Simulation summary

CuRuO(AsO<sub>4</sub>) (P-1, #2) by DFT (r2SCAN) → electron effective mass m<sub>n</sub>* (density of states) 2.2 mₑ, 300 K effective density of conduction-band states N<sub>C</sub> 8.3e+19 per cm³, energy offset of the next same-spin conduction band 0.42 eV, effective hole mass 4.0 mₑ, m*<sub>DOS</sub>,h 8.9 mₑ, valence band effective density of states N<sub>v</sub> at room temperature 6.7e+20 per cm³
Tl<sub>2</sub>VCl<sub>6</sub> (I4/mmm, #139) by r2SCAN+U+rVV10 → electron effective mass m<sub>n</sub>* (density of states) 1.3 mₑ, 300 K effective density of conduction-band states N<sub>C</sub> 3.7e+19 per cm³, energy offset of the next same-spin conduction band 0.03 eV, E<sub>CBM</sub>(opposite spin) − E<sub>CBM</sub> 0.81 eV, effective hole mass 3.5 mₑ, m*<sub>DOS</sub>,h 3.9 mₑ
Y<sub>2</sub>CoFeO<sub>6</sub> (C2/m, #12) by r2SCAN+U → electron effective mass m<sub>n</sub>* (density of states) 0.81 mₑ, 300 K effective density of conduction-band states N<sub>C</sub> 1.8e+19 per cm³, energy offset of the next same-spin conduction band 0.22 eV, E<sub>CBM</sub>(opposite spin) − E<sub>CBM</sub> 0.54 eV, effective hole mass 1.0 mₑ, m*<sub>DOS</sub>,h 1.1 mₑ
BaRuV2O8 (C2/m, No. 12) by DFT (r2SCAN) → electron effective mass m<sub>n</sub>* (density of states) 3.0 mₑ, 300 K effective density of conduction-band states N<sub>C</sub> 1.3e+20 per cm³, energy offset of the next same-spin conduction band 0.26 eV, E<sub>CBM</sub>(opposite spin) − E<sub>CBM</sub> 1.33 eV, effective hole mass 2.3 mₑ, m*<sub>DOS</sub>,h 3.8 mₑ
LiAg<sub>2</sub>PbF<sub>8</sub> (P1, #1) by DFT (r2SCAN) → electron effective mass m<sub>n</sub>* (density of states) 2.6 mₑ, 300 K effective density of conduction-band states N<sub>C</sub> 1.1e+20 per cm³, energy offset of the next same-spin conduction band 0.84 eV, E<sub>CBM</sub>(opposite spin) − E<sub>CBM</sub> 0.72 eV, effective hole mass 13 mₑ, m*<sub>DOS</sub>,h 9.9 mₑ
MnCr<sub>3</sub>P<sub>6</sub>Te<sub>2</sub>O<sub>24</sub> (P1, #1) by r2SCAN+U → electron effective mass m<sub>n</sub>* (density of states) 8.7 mₑ, 300 K effective density of conduction-band states N<sub>C</sub> 6.4e+20 per cm³, energy offset of the next same-spin conduction band 0.71 eV, E<sub>CBM</sub>(opposite spin) − E<sub>CBM</sub> 0.51 eV, effective hole mass 25 mₑ, m*<sub>DOS</sub>,h 11 mₑ
Ba<sub>5</sub>Sb<sub>3</sub> (P6<sub>3</sub>/mcm, #193) by r2SCAN+rVV10 → electron effective mass m<sub>n</sub>* (density of states) 1.2 mₑ, 300 K effective density of conduction-band states N<sub>C</sub> 3.4e+19 per cm³, energy offset of the next same-spin conduction band 0.00 eV, effective hole mass 2.6 mₑ, m*<sub>DOS</sub>,h 4.7 mₑ, valence band effective density of states N<sub>v</sub> at room temperature 2.5e+20 per cm³
orthorhombic bismuth manganite by r2SCAN+U → electron effective mass m<sub>n</sub>* (density of states) 1.7 mₑ, 300 K effective density of conduction-band states N<sub>C</sub> 5.8e+19 per cm³, energy offset of the next same-spin conduction band 0.80 eV, effective hole mass 2.2 mₑ, m*<sub>DOS</sub>,h 4.3 mₑ
Ti<sub>2</sub>O<sub>2</sub>F<sub>3</sub> (Cc, #9) by r2SCAN+U → electron effective mass m<sub>n</sub>* (density of states) 2.6 mₑ, 300 K effective density of conduction-band states N<sub>C</sub> 1.1e+20 per cm³, energy offset of the next same-spin conduction band 0.07 eV, E<sub>CBM</sub>(opposite spin) − E<sub>CBM</sub> 0.09 eV, effective hole mass 9.4 mₑ, m*<sub>DOS</sub>,h 6.8 mₑ
RbLiBiF6 (P-31c) by DFT (r2SCAN) → electron effective mass m<sub>n</sub>* (density of states) 6.7 mₑ, 300 K effective density of conduction-band states N<sub>C</sub> 4.3e+20 per cm³, effective hole mass 12 mₑ, valence band effective density of states N<sub>v</sub> at room temperature 1.4e+21 per cm³
Rb2CaPd3F12 (P-1) by DFT (r2SCAN) → electron effective mass m<sub>n</sub>* (density of states) 6.3 mₑ, 300 K effective density of conduction-band states N<sub>C</sub> 4e+20 per cm³, energy offset of the next same-spin conduction band 0.25 eV, effective hole mass 7.1 mₑ, m*<sub>DOS</sub>,h 6.7 mₑ, valence band effective density of states N<sub>v</sub> at room temperature 4.3e+20 per cm³
NiSnOS (P-1, #2) by DFT (r2SCAN) → electron effective mass m<sub>n</sub>* (density of states) 2.0 mₑ, 300 K effective density of conduction-band states N<sub>C</sub> 7e+19 per cm³, energy offset of the next same-spin conduction band 0.01 eV, effective hole mass 0.97 mₑ, m*<sub>DOS</sub>,h 2.9 mₑ, valence band effective density of states N<sub>v</sub> at room temperature 1.2e+20 per cm³
Tl<sub>2</sub>Hg<sub>2</sub>NiCl<sub>8</sub> (C2/m, #12) by r2SCAN+U+rVV10 → electron effective mass m<sub>n</sub>* (density of states) 12 mₑ, 300 K effective density of conduction-band states N<sub>C</sub> 9.9e+20 per cm³, energy offset of the next same-spin conduction band 0.19 eV, effective hole mass 5.1 mₑ, m*<sub>DOS</sub>,h 7.8 mₑ, valence band effective density of states N<sub>v</sub> at room temperature 5.4e+20 per cm³
Ca<sub>5</sub>Sb<sub>2</sub>P (Pnma, #62) by r2SCAN+rVV10 → electron effective mass m<sub>n</sub>* (density of states) 1.1 mₑ, 300 K effective density of conduction-band states N<sub>C</sub> 2.7e+19 per cm³, energy offset of the next same-spin conduction band 0.08 eV, effective hole mass 2.9 mₑ, m*<sub>DOS</sub>,h 6.0 mₑ, valence band effective density of states N<sub>v</sub> at room temperature 3.7e+20 per cm³
Ba<sub>5</sub>TaN<sub>4</sub>F<sub>2</sub> (Amm2, #38) by DFT (r2SCAN) → electron effective mass m<sub>n</sub>* (density of states) 2.5 mₑ, 300 K effective density of conduction-band states N<sub>C</sub> 9.8e+19 per cm³, energy offset of the next same-spin conduction band 0.01 eV, effective hole mass 3.7 mₑ, m*<sub>DOS</sub>,h 6.4 mₑ, valence band effective density of states N<sub>v</sub> at room temperature 4.1e+20 per cm³
TlAgRhF6 (P312) by DFT (r2SCAN) → electron effective mass m<sub>n</sub>* (density of states) 6.7 mₑ, 300 K effective density of conduction-band states N<sub>C</sub> 4.4e+20 per cm³, E<sub>CBM</sub>(opposite spin) − E<sub>CBM</sub> 2.20 eV, effective hole mass 20 mₑ, m*<sub>DOS</sub>,h 12 mₑ
K2CrF8 (C2/m) by DFT (r2SCAN) → electron effective mass m<sub>n</sub>* (density of states) 19 mₑ, 300 K effective density of conduction-band states N<sub>C</sub> 2e+21 per cm³, energy offset of the next same-spin conduction band 0.00 eV, E<sub>CBM</sub>(opposite spin) − E<sub>CBM</sub> 0.78 eV, effective hole mass 29 mₑ, m*<sub>DOS</sub>,h 14 mₑ
RbY<sub>6</sub>C<sub>2</sub>Br<sub>12</sub> (P-1, #2) by r2SCAN+rVV10 → electron effective mass m<sub>n</sub>* (density of states) 4.3 mₑ, 300 K effective density of conduction-band states N<sub>C</sub> 2.2e+20 per cm³, energy offset of the next same-spin conduction band 0.80 eV, effective hole mass 7.3 mₑ, m*<sub>DOS</sub>,h 8.1 mₑ, valence band effective density of states N<sub>v</sub> at room temperature 5.7e+20 per cm³
MnInSn<sub>2</sub>S<sub>5</sub> (P2<sub>1</sub>, #4) by r2SCAN+rVV10 → electron effective mass m<sub>n</sub>* (density of states) 4.2 mₑ, 300 K effective density of conduction-band states N<sub>C</sub> 2.1e+20 per cm³, energy offset of the next same-spin conduction band 0.00 eV, effective hole mass 0.70 mₑ, m*<sub>DOS</sub>,h 1.3 mₑ, valence band effective density of states N<sub>v</sub> at room temperature 3.5e+19 per cm³
Ca<sub>2</sub>CrMoO<sub>6</sub> (P2<sub>1</sub>/c, #14) by r2SCAN+U → electron effective mass m<sub>n</sub>* (density of states) 2.2 mₑ, 300 K effective density of conduction-band states N<sub>C</sub> 8.4e+19 per cm³, energy offset of the next same-spin conduction band 0.19 eV, effective hole mass 3.9 mₑ, valence band effective density of states N<sub>v</sub> at room temperature 4.8e+20 per cm³
AgPdF6 (P-1) by DFT (r2SCAN) → electron effective mass m<sub>n</sub>* (density of states) 6.7 mₑ, 300 K effective density of conduction-band states N<sub>C</sub> 4.3e+20 per cm³
NaLiCoCl<sub>4</sub> (C2, #5) by r2SCAN+U+rVV10 → electron effective mass m<sub>n</sub>* (density of states) 31 mₑ, 300 K effective density of conduction-band states N<sub>C</sub> 4.3e+21 per cm³, energy offset of the next same-spin conduction band 0.28 eV, effective hole mass 6.6 mₑ, m*<sub>DOS</sub>,h 5.0 mₑ, valence band effective density of states N<sub>v</sub> at room temperature 2.8e+20 per cm³
YAg<sub>7</sub>F<sub>12</sub> (P-1, #2) by DFT (r2SCAN) → electron effective mass m<sub>n</sub>* (density of states) 13 mₑ, 300 K effective density of conduction-band states N<sub>C</sub> 1.1e+21 per cm³, energy offset of the next same-spin conduction band 0.01 eV, effective hole mass 29 mₑ, m*<sub>DOS</sub>,h 20 mₑ, valence band effective density of states N<sub>v</sub> at room temperature 2.2e+21 per cm³
CaZnFe(AsO4)2(O2) (P-1) by r2SCAN+U → electron effective mass m<sub>n</sub>* (density of states) 22 mₑ, 300 K effective density of conduction-band states N<sub>C</sub> 2.6e+21 per cm³, energy offset of the next same-spin conduction band 1.01 eV, effective hole mass 2.6 mₑ, m*<sub>DOS</sub>,h 6.7 mₑ, valence band effective density of states N<sub>v</sub> at room temperature 4.4e+20 per cm³
K6Co3Cl14 (P1) by r2SCAN+U+rVV10 → electron effective mass m<sub>n</sub>* (density of states) 8.0 mₑ, 300 K effective density of conduction-band states N<sub>C</sub> 5.7e+20 per cm³, energy offset of the next same-spin conduction band 0.35 eV, E<sub>CBM</sub>(opposite spin) − E<sub>CBM</sub> 3.27 eV, effective hole mass 14 mₑ, m*<sub>DOS</sub>,h 9.3 mₑ
CsTeF<sub>6</sub> (R-3m, #166) by DFT (r2SCAN) → electron effective mass m<sub>n</sub>* (density of states) 5.6 mₑ, 300 K effective density of conduction-band states N<sub>C</sub> 3.3e+20 per cm³, energy offset of the next same-spin conduction band 4.42 eV, effective hole mass 11 mₑ, m*<sub>DOS</sub>,h 15 mₑ, valence band effective density of states N<sub>v</sub> at room temperature 1.5e+21 per cm³
ScNb6Cl18 (R-3) by r2SCAN+rVV10 → electron effective mass m<sub>n</sub>* (density of states) 12 mₑ, 300 K effective density of conduction-band states N<sub>C</sub> 1e+21 per cm³, energy offset of the next same-spin conduction band 0.74 eV, m*<sub>DOS</sub>,h 9.8 mₑ, valence band effective density of states N<sub>v</sub> at room temperature 7.7e+20 per cm³
Cs2Fe2Br7 (Cm) by r2SCAN+U+rVV10 → electron effective mass m<sub>n</sub>* (density of states) 17 mₑ, 300 K effective density of conduction-band states N<sub>C</sub> 1.7e+21 per cm³, energy offset of the next same-spin conduction band 0.23 eV, m*<sub>DOS</sub>,h 18 mₑ, valence band effective density of states N<sub>v</sub> at room temperature 2e+21 per cm³, energy offset ΔE to the next same-spin valence band 0.47 eV
BaBiF<sub>6</sub> (P4<sub>2</sub>/mcm, #132) by DFT (r2SCAN) → electron effective mass m<sub>n</sub>* (density of states) 15 mₑ, 300 K effective density of conduction-band states N<sub>C</sub> 1.5e+21 per cm³, energy offset of the next same-spin conduction band 0.00 eV, effective hole mass 28 mₑ, m*<sub>DOS</sub>,h 17 mₑ, valence band effective density of states N<sub>v</sub> at room temperature 1.8e+21 per cm³